[r2SCAN+rVV10] pyrrole adsorbed on Si(100)-(2×1), with one Cl on each dimer atom, undissociated, 0.85 molecules/nm²: shortest nonbonded distance from adsorbate H to surface Cl = 2.86 Å
[r2SCAN+rVV10] CHF3 on 2×1-reconstructed Si0.5Ge0.5(100) with both atoms of each dimer capped by one Cl, undissociated, 0.82 molecules/nm² (remark: one random arrangement of the alloy): shortest nonbonded distance from adsorbate H to surface Cl = 2.95 Å, largest change in C-F bond length on adsorption = 0.002 Å, largest change in C-H bond length on adsorption = 0.000 Å